First-principles data

Calculations on WCl₅ on α-cristobalite SiO₂(101) with 4.9 single silanols per nm² (coverage 0.61 per nm², intact) with r²SCAN+rVV10 (remark: this method missed its lab check) yield a ΔE_ads (negative means binding) of -1.09 eV. Calculations on surface-bound Si₂H₆ on silicon-terminated C54-TiSi₂(111) with optB88-vdW//rev-vdW-DF2 (remark: the same calculation in rev-vdW-DF2 missed its lab check; some starts fell apart, so it may be short-lived) yield a binding energy to the surface (negative if bound) of -0.52 eV and a ΔEf [SiH₄(g)/H₂(g) reference] of -0.39 eV. Calculations on atomic H adsorbed on amorphous Al2O3 with 7.2 F per nm² (coverage 0.90 per nm²) with rev-vdW-DF2//r²SCAN+rVV10 (remark: not checked against measurements; one small patch, and a learned potential made the glass; the surface is metastable, as it has a lower form) yield a ΔE_ads (negative means binding) of -1.00 eV and an adsorption energy referenced to half a gas-phase H₂ molecule of 1.43 eV. Calculations on Hf(OEt)4 adsorbed on β-Si3N4(0001) with 6.0 F and 6.0 NH per nm² (coverage 0.67 per nm², intact) with HSE06-D3//r²SCAN+rVV10 (remark: not checked against measurements; counts from the monomer, though the vapour can be largely dimers) yield a ΔE_ads (negative means binding) of -1.06 eV. With r²SCAN+rVV10, we obtain for MeNH2 adsorbed on Si(100)-(2×1), with one Cl on each dimer atom (coverage 0.85 per nm², intact) (remark: not checked against measurements) a ΔE_ads (negative means binding) of -0.40 eV. Calculations on Cu(111) with adsorbed AlHI₂ with RPBE//rev-vdW-DF2 (remark: the same calculation in rev-vdW-DF2 missed its lab check) yield a binding energy to the surface (negative if bound) of -0.92 eV and a formation energy (reference species: Al(s), HI(g), H₂(g)) of -2.37 eV. With HSE06-D3//r²SCAN+rVV10, we obtain for CO₂ on unpassivated AlN(10-10) (coverage 1.08 per nm², intact) (remark: not checked against measurements) a ΔE_ads (negative means binding) of -2.78 eV. With rev-vdW-DF2, we obtain for Mo(CH2CHCH2)Cp(CO)2 adsorbed on Mo(110) precovered with 11.4 H per nm² (1.75 nm² cell) (remark: this method missed its lab check on clean surfaces; an adsorbed state may be short-lived) a binding energy to the surface (negative if bound) of -3.38 eV. With optB88-vdW//rev-vdW-DF2, we obtain for NH3 adsorbed on Ru(0001) precovered with 1.3 chd per nm² (1.59 nm² cell, chd: 1,3-cyclohexadiene) (remark: the same calculation in rev-vdW-DF2 missed its lab check on clean surfaces; the search may have missed a lower arrangement of the layer) a binding energy to the surface (negative if bound) of -0.98 eV. Calculations on GeH4 adsorbed on fluorinated β-Ga2O3(010), with 2.9 terminal F and 8.7 bridging F per nm² (coverage 0.73 per nm², intact) with r²SCAN+rVV10 (remark: not checked against measurements; the surface is metastable, as it has a lower form) yield a ΔE_ads (negative means binding) of -0.66 eV. With RPBE-D3//r²SCAN+rVV10, we obtain for (2,4-dimethylpentadienyl)(ethylcyclopentadienyl)ruthenium adsorbed on amorphous Si2N2O with 1.7 NH2, 3.4 OH and 3.4 NH per nm² (coverage 0.85 per nm², intact) (remark: not checked against measurements; one small patch, and a learned potential made the glass; the surface is metastable, as it has a lower form) a ΔE_ads (negative means binding) of -0.95 eV. With r²SCAN+rVV10, we obtain for SiH₂I₂ on unpassivated RuAl(110) (coverage 1.00 per nm², intact) (remark: this method missed its lab check; at best metastable, as a reacted form is lower in r2SCAN+rVV10) a ΔE_ads (negative means binding) of -1.69 eV. Calculations on InMe3 adsorbed on hydroxylated monoclinic HfO2(-111), with 2.3 terminal OH and 2.3 bridging OH per nm² (coverage 0.76 per nm², intact) with RPA@PBEsol//r²SCAN+rVV10 (remark: not checked against measurements) yield a ΔE_ads (negative means binding) of -1.10 eV. Calculations on CH₃F adsorbate on dimerized Si₀.₅Ge₀.₅(100), 2×1 reconstruction, every dimer atom carrying exactly one H (coverage 0.82 per nm², intact) with HSE06-D3//r²SCAN+rVV10 (remark: not checked against measurements; one random arrangement of the alloy) yield a ΔE_ads (negative means binding) of -0.22 eV. Calculations on H2O adsorbed on fluorinated rutile TiO2(110), with 5.2 terminal F and 5.2 bridging F per nm² (coverage 0.87 per nm², intact) with RPBE-D3//r²SCAN+rVV10 (remark: not checked against measurements; depends on the slab's thickness; the surface is metastable, as it has a lower form) yield a ΔE_ads (negative means binding) of -0.23 eV. With rev-vdW-DF2//r²SCAN+rVV10, we obtain for MeOH adsorbed on diamond(100)-(2×1), with one H on each dimer atom (coverage 0.99 per nm², intact) (remark: not checked against measurements) a ΔE_ads (negative means binding) of -0.17 eV.